Computed values

[rev-vdW-DF2] HfZr2VTe8 (C2/m): atomic volume = 28.6 A^3/atom
[PET-OMat-S (machine-learned potential)] Nb6AgHg3 (Amm2): atomic volume = 19.3 A^3/atom
[PBEsol] Hf4Mn (Ibam), +0.5% biaxial strain in the (001) plane: atomic volume = 19.6 A^3/atom
[HSE06] Cd2Mg2SeTe3 (P3m1): atomic volume = 32.6 A^3/atom